compound, symmetry, method, area-weighted mean surface energy from the Wulff construction [J/m^2], dominant facet family's share of the equilibrium crystal shape (ECS) area [%], flatness of the equilibrium crystal shape, elongation of the Wulff shape, equilibrium morphology sphericity, formation energy of a 5 nm nanoparticle [eV/atom]
scandium gallium oxide (Sc₃GaO₆), No. 206, DFT (PBEsol), 0.95, 100, 1, 1, 0.85, -3.081